Calculated properties

With r2SCAN+rVV10, we obtain for a free-standing (111) film of 5 cation layers cut from polar orthorhombic (Pca21) Hf0.5Zr0.5O2 (polar axis c, Hf and Zr in alternate planes, 1×2 cell, with 1 × (F⁻ added on the positive face and O replaced by F on the negative face) per 91 Å² cell) (remark: the same calculation in HSE06 missed its lab check; the k-mesh can miss a band edge) an IE from the bulk valence band edge (P⁺ face) of 7.17 eV and a bulk-referenced ionization potential of the negatively polarized surface of 7.74 eV.

Calculations on a free-standing (112) film of 8 cation layers cut from tetragonal (P42/nmc) ZrO2 (indexed on a 3.6 × 3.6 × 5.2 Å cell, with 1 × (O replaced by NH) on each face per 37 Å² cell) with r2SCAN+rVV10 (remark: not checked against measurements; it may have no barrier to the lower form; sensitive to the arrangement of H; only metastable; the k-mesh can miss a band edge) yield a mean ionization potential (IP) of the top and bottom surfaces of 5.65 eV, an average electron affinity (EA) of the top and bottom surfaces of 2.36 eV and a theoretical E_gap (counting any surface states) of 3.29 eV.

With HSE06 on r2SCAN+rVV10 geometries, we obtain for a free-standing (001) film of 3 cation layers cut from polar orthorhombic (Pca21) HfO2 (polar axis c, bare) (remark: not checked against measurements; it may have no barrier to the lower form; only metastable; the k-mesh can miss a band edge) an IP of the P+ surface of 5.15 eV, an IP (P⁻ surface) of 7.95 eV, an electron affinity of the positive polar surface of 2.13 eV, an EA (negative polar face) of 4.93 eV and a theoretical E_gap (counting any surface states) of 3.02 eV.

Calculations on the 12-cation-layer free-standing (010) slab of C2/m θ-Al2O3 (indexed on a 11.8 × 2.9 × 5.6 Å cell, bare) with r2SCAN+rVV10 (remark: not checked against measurements; the k-mesh can miss a band edge) yield an ionisation potential referenced to the higher of the two faces' vacuum levels of 6.77 eV, a surface ionization potential on the side where the vacuum level lies lower of 6.63 eV, an electron affinity of the surface with the higher vacuum level of 3.27 eV, an electron affinity of the surface with the lower vacuum level of 3.13 eV and a theoretical E_gap (counting any surface states) of 3.50 eV.

Calculations on free-standing TiO2 in the rutile structure (P42/mnm, (001) slab, thickness = 10 cation layers) (2×2 cell, with 4 HCl taken up on each face per 84 Å² cell) with one-shot HSE06 on r2SCAN+rVV10 orbitals and geometries (remark: this method missed its lab check; sensitive to the arrangement of H; the k-mesh can miss a band edge) yield a mean bulk-based ionization potential (IP) of the top and bottom surfaces of 8.69 eV.

Calculations on a free-standing α-Ga2O3(01-12) thin film (corundum, R-3c, 8 cation layers) (indexed on a 5.0 × 5.0 × 13.4 Å cell, with 1 H2O taken up on each face per 27 Å² cell) with one-shot HSE06 on r2SCAN+rVV10 orbitals and geometries (remark: this method missed its lab check; sensitive to the arrangement of H; the k-mesh can miss a band edge) yield a mean bulk-based ionization potential (IP) of the top and bottom surfaces of 7.84 eV.

Calculations on the 6-cation-layer free-standing (110) slab of NaCl-type AlN (Fm-3m) (bare) with one-shot HSE06 on r2SCAN+rVV10 orbitals and geometries (remark: not checked against measurements; the k-mesh can miss a band edge) yield a mean ionization potential (IP) of the top and bottom surfaces of 5.40 eV, an average electron affinity (EA) of the top and bottom surfaces of 3.13 eV and a theoretical E_gap (counting any surface states) of 2.26 eV.